DFT results

## 4H-SiC [P63mc], Mo on Si's site, on the quasi-cubic site of Si, net spin 1 μB at charge +1 and 2 μB at charge 0
DD-r²SCAN results
remark: such values missed their lab check
emission bandwidth at 0 K for electron capture by a center of charge +1: 0.40 eV
PL band width W(0 K) for hole capture by the 0 state: 0.40 eV

## bare (110) face of RuAl, C atom (bonded to 3 H and Ga, and to Ru of the surface; one of 2 alike) of intact adsorbed GaMe3, at a coverage of 1.00/nm²
r²SCAN+rVV10 results
remark: at best metastable, as a reacted form is lower
length of the shortest carbon–hydrogen bond: 1.09 Å
largest bonded C–H distance: 1.11 Å
d(C–Ga): 2.02 Å
C–Ru bond length to the surface: 2.57 Å
vertical position with respect to the top non-H surface atom prior to adsorption: 2.7 Å

## diffusion of the Al interstitial or interstitialcy along the Σ5 (310)[001] symmetric tilt grain boundary in diamond-cubic Si, with charge +1
DFT (PBEsol) results
remark: not checked against measurements; no finite-size charge correction
activation energy for migration along [001]: 0.47 eV

## Y-doped ferroelectric orthorhombic ZrO2 (Pca2_1, 12.5% of cation sites) with charge-compensating vacancies on 3.12% of the O sites and the dopants successively filling adjacent cation planes perpendicular to the a axis, zero stress, Zr28Y4O62 supercell, homogeneous polarization switching via the tetragonal phase
DFT (PBEsol) results
remark: the same calculation in r2SCAN+rVV10 missed its lab check; the polar phase is strongly distorted; includes an atom's hop to another site; real films switch at far lower fields
theoretical intrinsic coercivity from the steepest slope of the polarization-reversal path, forward: 6.9 MV/cm
ideal coercive field from the steepest point of the switching energy profile, backward: 6.8 MV/cm

## gaseous Mn(CO), name: carbonylmanganese
PBE0-D3(BJ)//ωB97X-D3(BJ) results
remark: not checked against measurements
ionisation energy (vertical): 7.10 eV
EA_adiab: 0.56 eV
vertical electron detachment energy of the anion: 0.84 eV

## W (110), bare, reaction HfCl4 → HfCl3* + Cl* at a full inhibitor layer of iodoethane (bound by EtI → C2H4* + I* + ½ H2; 2.7 per nm²), less one molecule per cell,, 1.48 nm² surface unit cell, gas-phase pressure of 10 Pa
transition-state theory on r²SCAN+rVV10 results
remark: not checked against measurements; a lower path may exist; from a constrained structure, not a true saddle; the inhibitors move aside, over an unknown barrier; the reference layer relaxed to a lower form; the top may be a constrained point on the way into the layer; with estimated vibrations
log₁₀ of the net reaction rate per surface site (s⁻¹) at 150 °C, side reactions ignored: -2.8
log₁₀ of the net reaction rate per surface site (s⁻¹) at 250 °C, side reactions ignored: 0.3
log₁₀ of the net reaction rate per surface site (s⁻¹) at 350 °C, side reactions ignored: 1.9

## gaseous Mn(CO)2, name: dicarbonylmanganese
r²SCAN-D4//ωB97X-D3(BJ) results
IP_ad: 7.21 eV

## Si0.5Ge0.5(100)-(2×1):H (1 H per dimer atom), reaction Ge-H* + aniline → Ge-NHPh* + H2, slab cell with a surface area of 1.22 nm²
ωB97M-V//r²SCAN+rVV10 results
remark: not checked against measurements; one random arrangement of the alloy
ΔE_rxn (separated reactants → separated products): -0.07 eV

## gaseous NFBr⁺, singlet, cation of: bromofluoronitrogen
ωB97X-D3(BJ) results
Hirshfeld charge q(N): 0.22 e
Hirshfeld charge q(F): 0.17 e
Hirshfeld charge q(Br): 0.61 e

## cluster of 6 Mo atoms on Co(0001), non-reacted adsorption configuration
RPBE results
remark: the same calculation in r2SCAN+rVV10 missed its lab check; a larger cell may hold a lower, longer shape; rests on an intact structure that is metastable against reacting with the surface
energy of the heaped or upright form less the flat-lying form: 0.48 eV

## subsurface interstitial H under the Al/Sc-terminated Al3Sc(111) surface, the most weakly bound atom of an adsorbed layer of 10.3 H atoms/nm² (9 per cell), with the others left on the surface, most stable site 2.15 to 4.3 Å deep
r²SCAN+rVV10 on rescaled rev-vdW-DF2 geometries results
remark: the same calculation in rev-vdW-DF2 missed its lab check on pure metals
ΔE vs. H(ads): 0.76 eV

## hexagonal CaCu5 [P6/mmm], single-crystalline, (10-11) top surface, in-plane current with I ⟂ [-12-10], specularity parameter p = 0 at all surfaces
r²SCAN + a Boltzmann size-effect model results
remark: not checked against measurements; its bulk resistivity comes from a calculation that missed its lab check
square-wire resistivity at 295 K and 5 nm linewidth: 29.1 uOhm cm
square-wire resistivity at 295 K and 10 nm linewidth: 17.2 uOhm cm
square-wire resistivity at 295 K and 20 nm linewidth: 11.2 uOhm cm

## Pd_Mo defect in a free-standing 2H-MoS2 monolayer
r²SCAN+rVV10 results
remark: a lower bound, as the guest's own compounds aren't counted; not checked against measurements
ΔE_f, neutral charge state, Mo-rich, Pd supplied by fcc Pd: 5.18 eV
ΔE_f, neutral charge state, S-rich, Pd supplied by fcc Pd: 2.41 eV

## gaseous RhO⁻, triplet, anion of: rhodium monoxide
PBE0-D3(BJ)//ωB97X-D3(BJ) results
remark: the singlet is spin-contaminated, so the true gap is probably about twice this
E(singlet) − E(triplet): 0.31 eV

## gas-phase dissociation Ta(SiCl3)Cl4⁻ (rearranged) → Ta(SiCl3)Cl3⁻ + Cl
ωB97M-V//ωB97X-D3(BJ) results
remark: not checked against measurements
E_diss at 0 K: 4.00 eV

## a-HfO2 with 6.7 OH/nm², etch step *Hf + *OH + HF(g) → *Hf-F + H2O(g) (HF turning OH into H2O), A = 1.19 nm² per surface cell
RPBE//r²SCAN+rVV10 results
remark: not checked against measurements; a better way to the gas may need less; one patch of a glass that a learned potential made; other bonds change too
E_a,overall (largest rise from any state to a later one, incl. desorption): 0.37 eV